DFT results

Crystal	System	Method	Remark	Electronic energy of reaction [eV]	Thermodynamic driving force as ΔG of reaction at 200 °C, each gas at 1 bar [eV]	Thermodynamic driving force as ΔG of reaction at 300 °C, each gas at 1 bar [eV]	Thermodynamic driving force as ΔG of reaction at 400 °C, each gas at 1 bar [eV]
W deposition via WCl₅(g) + 5/4 Si₂H₆(g) → W(s) + 5/2 SiCl₂(g) + 15/4 H₂(g)	-	rev-vdW-DF2	this method missed its lab check, putting depositions too far uphill	0.07	-2.58	-3.07	-3.57
the reaction Ru(Me-amd)2(CO)2(g) + 1/2 CH3OH(g) → Ru(s) + 4 HCN(g) + 5/2 CO(g) + 4 CH4(g)	Me-amd: N,N'-dimethylacetamidinate	optB88-vdW//rev-vdW-DF2	this method missed its lab check, putting depositions too far uphill	5.71	-1.34	-2.64	-3.93
reaction MoH2Cp2(g) + 9 O2(g) → Mo(s) + 8 CO2(g) + 2 CO(g) + 6 H2(g)	-	r2SCAN+rVV10//rev-vdW-DF2	this method missed its lab check, putting depositions too far uphill	-33.15	-37.42	-38.16	-38.91
the reaction 1/4 [CuCl]4(g) + 1/4 B2H6(g) → Cu(s) + 1/2 BHCl2(g) + 1/2 H2(g)	-	rev-vdW-DF2	this method missed its lab check, putting depositions too far uphill	-0.51	-0.82	-0.87	-0.93